Computed values

Crystal; Case; Method; Remark; Result
amorphous In-Ga-O with In:Ga = 1:5; "O atom (bonded to 3 Ga; 3.87 Å from the defect) at an O vacancy (charge +2; the missing O was bonded to 3 Ga; nearest metals Ga at 2.1 Å, Ga at 2.6 Å, Ga at 2.7 Å, Ga at 3.1 Å and Ga at 3.4 Å)"; r²SCAN; "such values missed their lab check; a learned potential made the glass; includes a lasting rearrangement of the glass"; "quadrupole coupling C_Q of ¹⁷O 4.79 MHz; field-gradient asymmetry η 0.54"
amorphous InGaZnO4 of low density (5.53 g/cm³); "O atom (bonded to 1 In, 2 Ga and 1 Zn; 3.73 Å from the defect) at an O vacancy (charge 0; the missing O was bonded to 1 In and 2 Ga; nearest metals Ga at 1.6 Å, In at 1.7 Å, Ga at 2.5 Å, Zn at 3.0 Å and Ga at 3.5 Å)"; r²SCAN; "such values missed their lab check; a learned potential made the glass"; "quadrupole coupling C_Q of ¹⁷O 2.01 MHz; field-gradient asymmetry η 0.67"
amorphous multicomponent oxide with In, Ga and Zn cations in a mole ratio of 2:1:3; O atom (bonded to 2 In and 2 Zn at 1.91 to 2.43 Å), defect-free, quenched sample 1; LAK on r2SCAN geometries; "such values missed their lab check; a learned potential made the glass"; quadrupole coupling C_Q of ¹⁷O -1.40 MHz
amorphous In-Zn-O with In:Zn = 1:1; "O atom (bonded to 1 In and 3 Zn; 3.57 Å from the defect) at an O vacancy holding one H (charge +1; as H on metal; the missing O was bonded to 1 In and 3 Zn; nearest metals Zn at 1.9 Å, Zn at 2.0 Å, Zn at 2.2 Å, In at 2.4 Å and Zn at 3.0 Å)"; LAK on r2SCAN geometries; "such values missed their lab check; a learned potential made the glass; the sign means little, as η is near 1"; quadrupole coupling C_Q of ¹⁷O -2.83 MHz
amorphous In-Ga oxide (In:Ga = 1:1); "O atom (neighbours Ga at 1.82 Å (which has 4 O), Ga at 1.90 Å (4 O), In at 2.25 Å (5 O), In at 2.56 Å (7 O); 2.57 Å from the defect) at an O vacancy (charge +2; the missing O was bonded to 2 In and 1 Ga; nearest metals Ga at 2.5 Å, In at 2.5 Å, In at 2.6 Å, Ga at 2.7 Å and In at 3.4 Å)"; r²SCAN; "such values missed their lab check; a learned potential made the glass"; "quadrupole coupling C_Q of ¹⁷O 4.76 MHz; field-gradient asymmetry η 0.35"
amorphous multicomponent oxide with In, Ga and Zn cations in a mole ratio of 3:2:1; "O atom (bonded to 3 In and 1 Zn; 3.08 Å from the defect) at interstitial H (charge -1; as a hydroxyl; nearest metals Ga at 2.3 Å, Zn at 2.5 Å, Ga at 2.6 Å, In at 2.8 Å and In at 2.8 Å)"; HSE06 on r2SCAN geometries; "such values missed their lab check; a learned potential made the glass; metals trap two of the electrons, and in HSE06 such forms are almost never as stable as charge +1; includes a lasting rearrangement of the glass"; quadrupole coupling C_Q of ¹⁷O 3.18 MHz
amorphous In-Zn oxide (In:Zn = 1:2); O atom (bonded to 1 In and 2 Zn at 1.84 to 2.05 Å), defect-free, quenched sample 1; LAK on r2SCAN geometries; "such values missed their lab check; a learned potential made the glass"; quadrupole coupling C_Q of ¹⁷O 4.44 MHz
amorphous In-Ga oxide (In:Ga = 3:1); O atom (bonded to 3 In at 2.05 to 2.13 Å), defect-free, quenched sample 4; r2SCAN with semicore states; "such values missed their lab check; a learned potential made the glass"; quadrupole coupling C_Q of ¹⁷O 5.64 MHz
amorphous In-Ga-O with In:Ga = 1:2; O atom (bonded to 2 In and 1 Ga at 1.83 to 2.09 Å), defect-free, quenched sample 2; r²SCAN; "such values missed their lab check; a learned potential made the glass"; "quadrupole coupling C_Q of ¹⁷O 4.35 MHz; field-gradient asymmetry η 0.53"
amorphous Ga-Zn-O with Ga:Zn = 1:5; "O atom (bonded to 4 Zn; 2.76 Å from the defect) at an O vacancy (charge 0; the missing O was bonded to 4 Zn; nearest metals Zn at 1.4 Å, Zn at 1.9 Å, Zn at 1.9 Å, Ga at 3.3 Å and Zn at 3.5 Å)"; HSE06 on r2SCAN geometries; "such values missed their lab check; a learned potential made the glass"; quadrupole coupling C_Q of ¹⁷O -2.71 MHz
amorphous multicomponent oxide with In, Ga and Zn cations in a mole ratio of 1:1:4; "O atom (bonded to 4 Zn; 3.59 Å from the defect) at an O vacancy (charge 0; the missing O was bonded to 4 Zn; nearest metals Zn at 1.7 Å, Zn at 1.9 Å, Zn at 1.9 Å, Zn at 3.0 Å and In at 3.4 Å)"; LAK on r2SCAN geometries; "such values missed their lab check; a learned potential made the glass; the sign means little, as η is near 1"; quadrupole coupling C_Q of ¹⁷O 1.26 MHz
amorphous In-Ga-O with In:Ga = 2:1; "O atom (bonded to 2 In and 1 Ga; 3.26 Å from the defect) at an O vacancy holding one H (charge +1; as H on metal; the missing O was bonded to 2 In and 1 Ga; nearest metals Ga at 1.9 Å, In at 2.0 Å, In at 2.1 Å, Ga at 3.4 Å and In at 3.6 Å)"; HSE06 on r2SCAN geometries; "such values missed their lab check; a learned potential made the glass"; quadrupole coupling C_Q of ¹⁷O 6.26 MHz
amorphous In-Ga-Zn oxide (In:Ga:Zn = 1:4:1); "O atom (bonded to 1 In and 2 Ga; 3.71 Å from the defect) at interstitial H (charge -1; as H on metal; nearest metals Ga at 1.6 Å, Zn at 2.5 Å, Ga at 2.7 Å, In at 2.9 Å and In at 3.3 Å)"; r²SCAN; "such values missed their lab check; a learned potential made the glass; usually not the lowest form at this charge"; "quadrupole coupling C_Q of ¹⁷O 5.49 MHz; field-gradient asymmetry η 0.48"
amorphous multicomponent oxide with In, Ga and Zn cations in a mole ratio of 3:1:1; "O atom (bonded to 4 In; 3.59 Å from the defect) at an O vacancy (charge +2; the missing O was bonded to 3 In; nearest metals In at 2.6 Å, In at 2.6 Å, In at 2.7 Å, In at 3.1 Å and In at 3.5 Å)"; HSE06 on r2SCAN geometries; "such values missed their lab check; a learned potential made the glass"; quadrupole coupling C_Q of ¹⁷O -2.44 MHz
amorphous In2O3; O atom (bonded to 3 In at 2.04 to 2.08 Å), defect-free, quenched sample 3; r2SCAN with semicore states; "such values missed their lab check; a learned potential made the glass"; quadrupole coupling C_Q of ¹⁷O 5.64 MHz
amorphous Ga-Zn-O with Ga:Zn = 5:1; O atom (bonded to 3 Ga at 1.85 to 1.89 Å), defect-free, quenched sample 1; HSE06 on r2SCAN geometries; "such values missed their lab check; a learned potential made the glass"; quadrupole coupling C_Q of ¹⁷O 5.62 MHz
amorphous In-Ga-Zn oxide (In:Ga:Zn = 1:1:2); "O atom (bonded to 1 In, 1 Ga and 1 Zn; 3.03 Å from the defect) at an O vacancy holding one H (charge -1; as H on metal; the missing O was bonded to 1 In and 2 Zn; nearest metals Zn at 1.9 Å, Zn at 2.3 Å, Zn at 2.9 Å, In at 2.9 Å and Zn at 3.3 Å)"; HSE06 on r2SCAN geometries; "such values missed their lab check; a learned potential made the glass; it may ionize in a larger cell; metals trap two of the electrons, and in HSE06 such forms are almost never as stable as charge +1; includes a lasting rearrangement of the glass"; quadrupole coupling C_Q of ¹⁷O 4.35 MHz
amorphous multicomponent oxide with In, Ga and Zn cations in a mole ratio of 2:3:1; "O atom (bonded to 1 In and 2 Ga; 2.68 Å from the defect) at an O vacancy holding one H (charge -1; as H on metal; the missing O was bonded to 1 In and 2 Ga; nearest metals Ga at 1.6 Å, Ga at 2.2 Å, In at 2.5 Å, Ga at 2.7 Å and Ga at 3.5 Å)"; LAK on r2SCAN geometries; "such values missed their lab check; a learned potential made the glass; it may ionize in a larger cell; metals trap two of the electrons, and in HSE06 such forms are almost never as stable as charge +1"; quadrupole coupling C_Q of ¹⁷O 5.40 MHz
amorphous In-Zn-O with In:Zn = 2:1; O atom (bonded to 3 In and 1 Zn at 2.07 to 2.33 Å), defect-free, quenched sample 2; HSE06 on r2SCAN geometries; "such values missed their lab check; a learned potential made the glass"; quadrupole coupling C_Q of ¹⁷O -2.72 MHz
amorphous In-Ga-Zn oxide (In:Ga:Zn = 4:2:3); "O atom (bonded to 1 Ga and 2 Zn; 2.03 Å from the defect) at an O vacancy (charge +2; the missing O was bonded to 1 In, 1 Ga and 1 Zn; nearest metals Zn at 2.1 Å, Ga at 2.4 Å, In at 2.5 Å, In at 3.0 Å and Zn at 3.0 Å)"; r²SCAN; "such values missed their lab check; a learned potential made the glass"; "quadrupole coupling C_Q of ¹⁷O 5.47 MHz; field-gradient asymmetry η 0.37"
amorphous Ga2O3; "O atom (bonded to 3 Ga; 3.97 Å from the defect) at interstitial H (charge +1; as a hydroxyl; nearest metals Ga at 2.5 Å, Ga at 2.6 Å, Ga at 2.6 Å, Ga at 3.2 Å and Ga at 3.3 Å)"; LAK on r2SCAN geometries; "such values missed their lab check; a learned potential made the glass"; quadrupole coupling C_Q of ¹⁷O 5.50 MHz
amorphous multicomponent oxide with In, Ga and Zn cations in a mole ratio of 10:1:1; O atom (bonded to 4 In at 2.15 to 2.19 Å), defect-free, quenched sample 2; LAK on r2SCAN geometries; "such values missed their lab check; a learned potential made the glass"; quadrupole coupling C_Q of ¹⁷O -1.56 MHz
amorphous In-Ga-Zn oxide (In:Ga:Zn = 2:1:1); "O atom (bonded to 2 In and 2 Ga; 3.49 Å from the defect) at interstitial H (charge +1; as a hydroxyl; nearest metals Zn at 2.3 Å, Zn at 2.3 Å, In at 2.6 Å, Ga at 2.8 Å and In at 3.0 Å)"; LAK on r2SCAN geometries; "such values missed their lab check; a learned potential made the glass"; quadrupole coupling C_Q of ¹⁷O -2.88 MHz
amorphous Ga-Zn-O with Ga:Zn = 2:1; O atom (bonded to 2 Ga and 1 Zn at 1.88 to 2.13 Å), defect-free, quenched sample 1; r2SCAN with semicore states; "such values missed their lab check; a learned potential made the glass"; quadrupole coupling C_Q of ¹⁷O -3.86 MHz
amorphous In-Ga-Zn oxide (In:Ga:Zn = 4:1:1); "O atom (bonded to 3 In and 1 Zn; 2.80 Å from the defect) at an O vacancy (charge +2; the missing O was bonded to 3 In and 1 Zn; nearest metals In at 2.3 Å, In at 2.4 Å, In at 2.4 Å, Zn at 2.7 Å and Ga at 3.6 Å)"; LAK on r2SCAN geometries; "such values missed their lab check; a learned potential made the glass; includes a lasting rearrangement of the glass"; quadrupole coupling C_Q of ¹⁷O -3.70 MHz
amorphous In-Ga-Zn oxide (In:Ga:Zn = 1:2:1); O atom (bonded to 1 In and 2 Ga at 1.86 to 2.16 Å) (the lower in coupling of 2 such), defect-free, quenched sample 4; r2SCAN with semicore states; "such values missed their lab check; a learned potential made the glass"; quadrupole coupling C_Q of ¹⁷O 5.79 MHz
amorphous multicomponent oxide with In, Ga and Zn cations in a mole ratio of 5:1:6; "O atom (bonded to 1 In and 2 Zn; 3.60 Å from the defect) at interstitial H (charge -1; as a hydroxyl; nearest metals Zn at 2.1 Å, In at 2.4 Å, Zn at 2.5 Å, Zn at 2.6 Å and Zn at 2.9 Å)"; LAK on r2SCAN geometries; "such values missed their lab check; a learned potential made the glass; the structure isn't a minimum in HSE06; it may ionize in a larger cell; metals trap two of the electrons, and in HSE06 such forms are almost never as stable as charge +1; includes a lasting rearrangement of the glass; the sign means little, as η is near 1"; quadrupole coupling C_Q of ¹⁷O 3.87 MHz
amorphous multicomponent oxide with In, Ga and Zn cations in a mole ratio of 1:3:2; "O atom (bonded to 1 In and 3 Ga; to 3 Ga without the defect; 3.65 Å from the defect) at an O vacancy holding two H (charge 0; as two H on metals; the missing O was bonded to 2 In, 1 Ga and 1 Zn; nearest metals In at 1.6 Å, Ga at 1.8 Å, Zn at 2.7 Å, In at 3.3 Å and Ga at 3.8 Å)"; r²SCAN; "such values missed their lab check; a learned potential made the glass; the structure isn't a minimum in HSE06; includes a lasting rearrangement of the glass; the sign means little, as η is near 1"; "quadrupole coupling C_Q of ¹⁷O 1.92 MHz; field-gradient asymmetry η 0.99"
amorphous In-Ga-Zn oxide (In:Ga:Zn = 1:3:6); "O atom (bonded to 2 Ga and 1 Zn; 3.23 Å from the defect) at interstitial H (charge -1; as a hydroxyl; nearest metals Zn at 2.4 Å, Ga at 2.4 Å, Zn at 2.6 Å, Ga at 2.9 Å and Zn at 3.2 Å)"; r²SCAN; "such values missed their lab check; a learned potential made the glass; it may ionize in a larger cell; metals trap two of the electrons, and in HSE06 such forms are almost never as stable as charge +1"; "quadrupole coupling C_Q of ¹⁷O 6.11 MHz; field-gradient asymmetry η 0.33"
amorphous Ga-Zn-O with Ga:Zn = 1:1; "O atom (bonded to 1 Ga and 3 Zn; 2.56 Å from the defect) at interstitial H (charge -1; as H on metal; nearest metals Zn at 1.7 Å, Zn at 1.9 Å, Zn at 2.3 Å, Zn at 2.8 Å and Zn at 3.0 Å)"; HSE06 on r2SCAN geometries; "such values missed their lab check; a learned potential made the glass; usually not the lowest form at this charge; includes a lasting rearrangement of the glass"; quadrupole coupling C_Q of ¹⁷O 2.36 MHz
amorphous multicomponent oxide with In, Ga and Zn cations in a mole ratio of 5:1:3; O atom (bonded to 2 In and 1 Ga at 1.93 to 2.22 Å), defect-free, quenched sample 3; r²SCAN; "such values missed their lab check; a learned potential made the glass"; "quadrupole coupling C_Q of ¹⁷O -3.38 MHz; field-gradient asymmetry η 0.37"
amorphous multicomponent oxide with In, Ga and Zn cations in a mole ratio of 3:1:2; O atom (bonded to 3 In and 1 Zn at 1.88 to 2.28 Å), defect-free, quenched sample 6; r²SCAN; "such values missed their lab check; a learned potential made the glass"; "quadrupole coupling C_Q of ¹⁷O -2.84 MHz; field-gradient asymmetry η 0.59"